| Compound | Symmetry | Case | Method | Theoretical widest band gap in the vicinity of the Fermi level [eV] | Theoretical highest occupied to lowest unoccupied eigenvalue gap [eV] | expt. |
|---|---|---|---|---|---|---|
| Zn5SSe2Te2 | Cm | P substituting for Se (site 1 of 2), 1 in 6 | r2SCAN | 1.563 | 0.000 | - |
| Mg2SiO4 | P-3m1 | gallium-on-silicon substitution (Ga_Si), on 1 of 6 sublattice sites | r2SCAN | 5.257 | 0.065 | undoped Mg2SiO4 (forsterite, Pnma): band gap 8.7 eV (300 K, normal-incidence specular reflectance) |